Computed values

crystal, symmetry, system, method, result
Eu2Rh5B4, Fmmm, -, PBE+U, maximum atom-resolved spin moment 6.690 Bohr magnetons
CaNi3Mn4O12, "Im-3, no. 204", -, PBE+U, maximum atom-resolved spin moment 3.050 Bohr magnetons
NiZnTi2O6, R3, -, r2SCAN0, maximum atom-resolved spin moment 1.754 Bohr magnetons
Hf3VS8, "P-3m1, no. 164", -2% biaxial strain in the (0001) plane, DFT (LDA), maximum atom-resolved spin moment 1.042 Bohr magnetons
barium ferroniobate, "I4/mmm, no. 139", -, DFT-PBEsol, maximum atom-resolved spin moment 3.905 Bohr magnetons; total energy minus that of the P4/mmm configuration in which 33% of pairs are unlike -7.526 meV per atom
SrFeCO2, "P4/mmm, no. 123", spins alternating (001) planes, DFT-HSE06, maximum atom-resolved spin moment 2.448 Bohr magnetons
CdMnCl4, -, two-dimensional (2D) nanosheet, DFT-r2SCAN, maximum atom-resolved spin moment 4.424 Bohr magnetons
Li2MnCl4, "Fmmm, no. 69", +3% biaxial strain in the (001) plane, DFT-PBE, maximum atom-resolved spin moment 4.398 Bohr magnetons; energy relative to the unstrained structure 5.109 meV per atom; avg. in-plane stress (+ = tension) 1.360 GPa